LaBa3O4 [R-3m] by r2SCAN → density 6.29 g/cm³, energy above competing phases 42 meV/atom, states at Fermi level 0.23 per eV per atom